First-principles data

* CoGa5 (space group I4/mcm, #140): BEEF-vdW density of states within about 0.4 eV of the Fermi level 0.411 states/eV per atom
* Ba3ScTi2O9 (space group P-3m1, #164), substitutional tin on the titanium site (Sn_Ti), 1-in-4 replacement: rMS-RPBEl density of states within about 0.4 eV of the Fermi level 0.564 states/eV per atom, spin polarisation near the Fermi level -3.74 %, net spin moment of the cell 0.223 μB, largest spin moment on one atom 0.026 μB
* YNi4Sb2 (space group P42/mnm), neutral Y vacancy, 28-atom cell, from the pure elements: r2SCAN+SOC (remark: doubtful: it includes the strain energy of another functional's geometry) formation energy 2.68 eV
* YB6 (space group Pm-3m, #221), substitutional gallium on the boron site (Ga_B), 1-in-24 replacement: PET-OMat-S (machine-learned potential) substitution energy 3.28 eV
* wolframite-type ScTaO4, substitutional aluminum on the scandium site (Al_Sc), 1-in-4 replacement: DFT-HSE06 substitution energy 2.32 eV
* Y2VAsO8 (space group I-4m2, #119), (100) face, 10.6 Å slab: DFT-HSE06 mean distance to the nearest neighbour 1.789 Å, distance between the film's outermost nuclei 9.619 Å, shortest distance between two atoms 1.649 Å
* Fe2Rh3Cu (space group P-3m1, #164), (10-10) face, 10.8 Å slab: DFT-PBEsol work function 4.69 eV
* Hg3Zn4Te7 (space group P1, #1), substitutional gallium on the zinc site (Ga_Zn) (site 2 of 4), 1-in-8 replacement: DFT-r2SCAN lattice constant a 4.477 Å, lattice constant b 10.04 Å, lattice constant c 10.97 Å, mean distance from the doped site to its 4 nearest neighbours 2.744 Å, change in volume per atom 1.375 %
* Hf5Zr3N8 (space group P2/m): SevenNet-l3i5 (machine-learned potential) bulk modulus 255 GPa
* ordered Si0.375Ge0.625O2 (space group P1, #1): rigid-ion Morse (force field) energy of mixing from SiO2 and GeO2 in the C2/c structure 9.953 meV/atom
* Mg3Y3PdGa2 (space group P31m, #157), neutral yttrium interstitial (Y_i), supercell size: 27 atoms, reference: pure elements: OFR2 (remark: doubtful: it includes the strain energy of another functional's geometry) formation energy 2.53 eV
* Hf4Fe (space group I4/m, #87), (100) face, 11.5 Å slab: DFT-r2SCAN magnetic moment 0.13 μB per atom